DFT results

Formula, Symmetry, System, Functional, Remark, Result
metal-to-metal interface of bcc W(110) with an interfacial O dose of 7 × 10¹⁴ at/cm², -, "bottom-up layer sequence, 0° between close-packed rows", r2SCAN meta-GGA, this method missed its lab check; an idealized interface, work of separation for the easiest cleavage plane 3.86 J/m²
amorphous Al2O3 with 7.2 F per nm², -, "Hf atom (bonded to 4 Cl, and to F and O of the surface) of intact adsorbed HfCl4, coverage 0.90 per nm²", r²SCAN ΔSCF on r²SCAN+rVV10 geometries, "not checked against measurements; one small patch, and a learned potential made the glass; the surface is metastable, as it has a lower form; at best metastable, as a reacted form is lower; less sure for a transition metal in a compound", Hf 4f7/2 binding energy shift relative to Hf bonded to 4 Cl in gas-phase HfCl4 -0.95 eV; Hf 4f7/2 initial-state shift vs. Hf bound to 4 Cl in HfCl4(g) -0.06 eV; core-hole screening part of the Hf 4f7/2 CLS relative to Hf coordinated to 4 Cl in an isolated HfCl4 molecule -0.89 eV
the gas-phase dissociative ionization e⁻ + COCl2 → ClCO + Cl⁺ + 2 e⁻, -, -, CCSD(T)//ωB97X-D3(BJ), not checked against measurements, thermochemical onset at 0 K 16.12 eV
gaseous TaHCl3, -, name: trichlorohydridotantalum, ωB97M-V without VV10//ωB97X-D3(BJ), -, μ 0.72 D
layered hexagonal (held flat) GaN with Sc on 4.17% of the cation sites, -, "stress-free, one quasi-random Ga46Sc2N48 cell", r²SCAN+rVV10, not checked against measurements, energy relative to the wurtzite phase 450.7 meV per formula unit
a-InGaZnO4, -, "Ga atom (bonded to 4 O; 2.42 Å from the defect) at interstitial H (charge +1; as a hydroxyl; nearest metals Zn at 2.3 Å, Ga at 2.4 Å, Zn at 2.8 Å, In at 3.0 Å and Ga at 3.1 Å)", HSE06 on r²SCAN geometries, such values missed their lab check; a learned potential made the glass; the structure isn't a minimum in HSE06; includes a lasting rearrangement of the glass, quadrupole interaction constant C_Q of the ⁷¹Ga nucleus -2.3 MHz
MoLu6Sb2, P-62m, r2SCAN lattice parameters and atomic positions, r²SCAN + spin-orbit coupling + Boltzmann transport with a constant mean free path, "the same calculation in r2SCAN missed its lab check; without dispersion, so weakly bound layers or chains may lie too far apart; a component's sign depends on the scattering that is assumed; so anisotropic that a polycrystal's value can lie far from the mean", low-field ordinary Hall constant at 295 K for a field applied along the a direction (positive if hole-like) -40.7 ×10⁻¹⁰ m³/C; weak-field ordinary Hall constant at 295 K for a c-axis field (positive if hole-like) 38.3 ×10⁻¹⁰ m³/C; direction-averaged ordinary low-field Hall coefficient RH at 295 K (negative for electrons) -14.4 ×10⁻¹⁰ m³/C
bare MgO(100) surface, -, "N atom (bonded to H and 2 C, and to Mg of the surface) of intact adsorbed HNMe2, adsorbed at a surface density of 0.71 × 10¹⁴ per cm²", r²SCAN ΔSCF on r²SCAN+rVV10 geometries, not checked against measurements, core-level N 1s binding-energy shift (relative to N bonded to H and 2 C in gaseous HNMe2) -0.12 eV; initial-state part of the N 1s shift (relative to N bonded to H and 2 C in gaseous HNMe2) 1.01 eV; final-state (screening) part of the N 1s shift (relative to N bonded to H and 2 C in gaseous HNMe2) -1.13 eV
Ir(111)-(2×2) with 0.25 ML of O in fcc sites, -, "Br atom (bonded to 2 Ir of the surface; accepting an H bond from O) of reacted HBr (split into Br (on Ir) and H (on O)), adsorbed at a surface density of 0.98 × 10¹⁴ per cm²", PBEsol ΔSCF on r²SCAN+rVV10 geometries, other products may be lower, "Br 3d5/2 core-level binding energy (CLBE, Fermi-level reference, aligned to one measured peak) 68.84 eV"
EI fragmentation pathway SeO + e⁻ → Se⁺ + O + 2e⁻ (gas phase), -, -, ωB97M-V//ωB97X-D3(BJ), not checked against measurements, thermochemical onset at 0 K 13.99 eV
single gas-phase pair of neutral Rb and Re atoms, -, "ΔE = E_pair − ΣE_atom, lowest electronic state identified", scalar-relativistic Hartree-Fock, not checked against measurements, interaction potential at an internuclear distance of 0.8 Å 589.8 eV; interaction potential at an internuclear distance of 0.9 Å 369.2 eV; interaction potential at an internuclear distance of 1 Å 236.3 eV
PtAl, P213, off-center Cl on Pt's site, DFT (PBEsol), not checked against measurements, "relative formation energy of Cl (most stable site = 0) under extreme Pt-rich conditions, at which a native defect forms at no energy cost 1.03 eV; relative formation energy of Cl (most stable site = 0) under extreme Al-rich conditions, at which a native defect forms at no energy cost 0.00 eV; relative formation energy of Cl (most stable site = 0) at chemical potentials midway between the two limits 0.00 eV"
reaction RhH(PF3)4(g) + 1/2 Si2H6(g) → RhSi(s) + 4 PF3(g) + 2 H2(g), -, -, RPBE//rev-vdW-DF2, "this method missed its lab check, putting depositions too far uphill", reaction energy from total electronic energies -0.10 eV; ΔG at 200 °C with each gas at 1 bar -3.41 eV; ΔG at 300 °C with each gas at 1 bar -4.02 eV; ΔG at 400 °C with each gas at 1 bar -4.64 eV
layered hexagonal (held flat) GaN with Y on 16.7% of the cation sites, -, "clamped to the wurtzite phase's (0001) plane at -2% biaxial strain, one quasi-random Ga40Y8N48 cell", HSE06 on r²SCAN+rVV10 geometries, not checked against measurements, "valence band offset (this phase's VBM minus the wurtzite film's, aligned on the anions) 0.16 eV; conduction band minimum relative to that of the wurtzite film, aligned at the anions -0.32 eV"
"Sb_Si in NbSi2(10-12) (Si-terminated, top-plane site)", -, -, r²SCAN+rVV10 on rescaled rev-vdW-DF2 geometries, the same calculation in rev-vdW-DF2 missed its lab check on pure metals, "reaction energy of Sb-for-Si substitution by SbH3 gas, with 3/2 H2(g) and solid Si as by-products -2.06 eV; segregation energy ΔE_seg referenced to a like site 4.1 Å beneath the surface (negative values favour this site) -2.06 eV"
amorphous ternary oxide containing indium and gallium in a mole ratio of 1 to 2, -, "Ga atom (bonded to 4 O; to 5 O without the defect; 2.58 Å from the defect) at an O vacancy holding two H (charge +2; as one H on metal and a hydroxyl; the missing O was bonded to 1 In and 2 Ga; nearest metals Ga at 1.8 Å, In at 2.1 Å, Ga at 2.2 Å, In at 3.3 Å and Ga at 3.6 Å)", HSE06 on r²SCAN geometries, such values missed their lab check; a learned potential made the glass; the structure isn't a minimum in HSE06, quadrupole interaction constant C_Q of the ⁷¹Ga nucleus 16.5 MHz
RhCl* dissociation to Rh* and Cl* on the Rh(111) surface, -, -, optB88-vdW//rev-vdW-DF2, this method puts whole depositions too far uphill, reaction energy for separately adsorbed reactants and products 0.03 eV
the aqueous cleavage of the Ge-Ge bond of Ge(GeH3)(OH)2-GeH3 (a cluster model of germanium) by OH⁻, -, "3 further explicit waters, etchant at 1 mol/L, associative path", LC-ωPBE-D3(BJ)/SMD//B3LYP-D4, this method missed its lab check; ωB97M-V's barriers for Ge and SiGe are far above those from measured etch rates, Gibbs energy of activation at 25 °C taken as the largest increase from the reactants or any preceding minimum 87.2 kJ mol⁻¹; common logarithm of the transition-state theory (TST) rate per bond per second in 1 molar etchant at 25 °C -2.5
cleavage of the SnBr–Br bond in gas-phase SnBr2, -, -, B2GP-PLYP-D3(BJ)//ωB97X-D3(BJ), not checked against measurements, ΔE_diss(0 K) 3.36 eV
amorphous SiOCN with 11 at.% H (Si40O40N18C10H14 model), -, "one N2 molecule, at one cell's bottleneck, in a ring of 11 Si, 2 C, 2 N and 7 O atoms, centred 2.24 Å from the nearest atom of the undisturbed glass, closest contact N to H 2.41 Å", transition-state theory on r²SCAN+rVV10, "not checked against measurements; the glass is a bond-switching model; for the intact gas, which may also react with the glass; uncertain by an order of magnitude or more; a real film may be far more permeable", decimal logarithm of the permeability P (mol m⁻¹ s⁻¹ Pa⁻¹) of that simulation cell in the dilute-gas limit at 25 °C -18.4; decimal logarithm of the permeability P (mol m⁻¹ s⁻¹ Pa⁻¹) of that simulation cell in the dilute-gas limit at 200 °C -17.1; decimal logarithm of the permeability P (mol m⁻¹ s⁻¹ Pa⁻¹) of that simulation cell in the dilute-gas limit at 400 °C -16.3
boron nitride, F-43m, "Sb_B defect, q = +2, no scattering by free electrons or holes", PBEsol (partly with r²SCAN force constants) + T-matrix and Boltzmann transport, "the same calculation in r2SCAN missed its lab check on dopants that give free carriers; the defect's scattering is probably a little low; from a small supercell, whose images affect the defect strongly", "threshold defect concentration (10% decrease in lattice thermal conductivity κ_lat, 300 K) 2.3e+18 cm^-3; threshold defect concentration (50% decrease in lattice thermal conductivity κ_lat, 300 K) 4.6e+19 cm^-3"
alpha-quartz silicon(IV) oxide, P3_221, "K_i defect, most stable configuration of each charge state", HSE06 hybrid DFT, depends on the cell's size; not checked against measurements, "lowest of the three principal elastic dipole components, charge +1, Fermi level pinned to the VBM (positive = lattice dilation) 3.7 eV; P2 (principal elastic dipole components ordered P1 ≤ P2 ≤ P3, positive = expansive), q = +1, EF = E_VBM 4.0 eV; most positive principal value of the elastic dipole tensor for charge state +1, Fermi level pinned at the VBM (positive for an expansive defect) 9.6 eV"
Cu, Fm-3m, Pd on Cu's site, LAK + defect scattering theory, -, specific residual resistivity (dilute limit) 0.727 μΩ cm per at.%
bare Ru(0001), -, "reaction Ru(EtCp)(dmpd) → C14H19Ru* + H* (by C-H scission; Ru(EtCp)(dmpd) = (2,4-dimethylpentadienyl)(ethylcyclopentadienyl)ruthenium) at a full inhibitor layer of butanal (bound by butanal → C4H7O* + ½ H2; 3.8 per nm²), less one molecule per cell,, 1.57 nm² cell, gas at 10 Pa", transition-state theory on optB88-vdW//r²SCAN+rVV10, not checked against measurements; assumes that the H is carried off; with estimated vibrations, "log10(net TOF / s⁻¹) at 150 °C, without competing reactions 3.1; log10(net TOF / s⁻¹) at 250 °C, without competing reactions 2.3; log10(net TOF / s⁻¹) at 350 °C, without competing reactions 1.8"
amorphous Al2O3/bixbyite In2O3(001) heterostructure containing a near-interface Zn_In center with extra H, -, "distance to interface 1: 3.9 Å, bixbyite In2O3 side", HSE06 hybrid DFT, one site in one model; this method missed its lab check, "A_iso(17O) of the atom with the highest spin population, q = +1 -45.4 MHz"
Y in place of Hf paired with a vacancy of O at the 180° domain wall on (100) in polar orthorhombic (Pca21) Hf0.5Zr0.5O2, -, "with the tetragonal pattern kept and the polar layers in register, cations ordered in planes that alternate along c, charge +1, defect at (0, 0, 0) and (0.25, -0.25, -0.25) of the non-polar parent's cell, 3-fold O site, one defect per 51 Å² of wall, wall moving with oxygen staying in its cation tetrahedron", r²SCAN+rVV10, not checked against measurements; depends on the cell's width, intrinsic domain-wall motion barrier (no defect) for the same wall area 0.281 eV
gaseous TaCl3(NMe2), -, name: trichloro(dimethylamido)tantalum, ωB97X-D3(BJ), -, min. Ta-Cl distance (centre to ligand) 2.297 Å; longest center-to-ligand Ta–Cl distance 2.311 Å; d(Ta–N) 1.921 Å; narrowest Cl–Ta–Cl angle 105 °; maximum bond angle θ(Cl-Ta-Cl) 124 °; θ_min(Cl–Ta–N) 102 °
wurtzite Al0.75Sc0.25N with Zn on 18.8% of the cation sites and compensating vacancies on 6.25% of the N sites, -, "stress-free, one quasi-random Al27Sc12Zn9N45 cell", DFT-LDA, the same calculation in r2SCAN+rVV10 missed its lab check, high-frequency dielectric constant perpendicular to the c axis 5.48; high-frequency dielectric constant parallel to the c axis 5.89
gas-phase dissociative ionization e⁻ + AlMe(SH) → Al(SH)⁺ + CH3 + 2 e⁻, -, -, CCSD(T)//ωB97X-D3(BJ), not checked against measurements, thermochemical onset at 0 K 10.26 eV
bare TiN(100) surface, -, "reaction Mo(PhEt)2 → Mo(PhEt)* + PhEt* (Mo(PhEt)2 = bis(ethylbenzene)molybdenum) at a full inhibitor layer of aniline (bound by aniline → C6H6N* + ½ H2; 4.5 per nm²), 1.78 nm² supercell, gas pressure 10 Pa", transition-state theory on rev-vdW-DF2//r²SCAN+rVV10, "not checked against measurements; a surface atom is drawn up, over an unknown barrier; from a constrained structure, not a true saddle; its electronic state is in doubt; with estimated vibrations", "log10 of the first-order rate constant for reaction of the adsorbed species, in s⁻¹, at 250 °C -40.2"
an isolated pair of neutral Zr and Au atoms, -, "lowest electronic state found, head-on collision, by centre-of-mass energy", scalar-relativistic CCSD(T), not checked against measurements, r_min at 1 eV 1.969 Å; r_min at 3 eV 1.880 Å; r_min at 10 eV 1.698 Å; r_min at 30 eV 1.469 Å; r_min at 100 eV 1.201 Å; r_min at 300 eV 0.965 Å
amorphous hydrogenated silicon carbide (a-SiC:H) containing 42 at.% hydrogen (Si40C44H60 model), -, "one Cl2 molecule, most stable site in a single supercell, center 2.17 Å from the nearest unperturbed host atom, shortest guest–host distance d(Cl–H) = 1.90 Å", r²SCAN on r²SCAN+rVV10 geometries, "not checked against measurements; the glass is a bond-switching model; for the intact gas, which may also react with the glass", "E_sol (vs. free gas, < 0 if bound) 0.22 eV"